Computed values

- monoclinic Fe5Sn (C2/m, #12), (110)-oriented surface, 14.2 Å film: HSE12s density of states within about 0.2 eV of the Fermi energy 0.302 states/eV per atom, electron spin polarization in an energy window around EF -24.97 %, maximum local spin moment 3.304 μB
- cubic Zr7In (Fm-3m, #225), neutral missing indium atom, 32-atom cell: r²SCAN density of states within about 0.4 eV of the Fermi energy 1.359 states/eV per atom
- tetragonal Nb4W5 (I4/mmm, #139), (100)-oriented surface, 19.2 Å film: HSE06 vacuum work function 3.88 eV
- hexagonal Zr5Ge3 (P63/mcm, #193): AM05 density of states within about 0.4 eV of the Fermi energy 0.555 states/eV per atom
- Ca2IrPt3Al4 (P-4m2), neutral Al interstitial, 30-atom cell: PBEsol density of states within about 0.4 eV of the Fermi energy 0.417 states/eV per atom
- tetragonal TiWNiCu (P4mm, #99): PBEsol+DMFT maximum PM-phase persistent d-shell moment 0.279 μB, highest instantaneous on-site magnetic moment of the d electrons 1.672 μB
- orthorhombic Nb2V3Tl (Amm2, #38): r²SCAN average bond length from Nb to its 2 closest atoms 2.614 Å
- tetragonal MnFe3PtNi3 (P4mm, #99), (110)-oriented surface, 3.7 Å film: WC (remark: doubtful) electron spin polarization in an energy window around EF -64.56 %
- tetragonal MgMnSi (P4/nmm, #129), neutral missing magnesium atom, 24-atom cell: MGGAC density of states within about 0.4 eV of the Fermi energy 0.492 states/eV per atom, electron spin polarization in an energy window around EF -17.09 %, total magnetization of the cell 19.52 μB, maximum local spin moment 2.662 μB
- rhombohedral Hf2Zr2WC5 (R3m, #160): r²SCAN density of states within about 0.4 eV of the Fermi energy 0.203 states/eV per atom
- tetragonal RuPt6Pd (P4/mmm, #123): HSE06 density of states within about 0.4 eV of the Fermi energy 0.983 states/eV per atom
- tetragonal Y2TeSe (P4mm, #99), (110)-oriented surface, 5.8 Å film: WC vacuum work function 3.12 eV
- tetragonal LuPd2Si2 (I4/mmm, #139): r²SCAN density of states within about 0.4 eV of the Fermi energy 0.451 states/eV per atom
- rhombohedral Co2Se3 (dicobalt triselenide) (R-3c, #167), (0001)-oriented surface, 7.7 Å film: HSE06 (remark: doubtful) EA 5.43 eV
- A15 trivanadium silicide, palladium-on-silicon substitution, 1 in 8: r²SCAN cell parameter a 4.694 Å, average of the 12 shortest interatomic distances from the doping site 2.681 Å, change in average atomic volume 0.728 %
- monoclinic Li2MgZrSe4 (P2/m, #10): TM me* 0.37 m0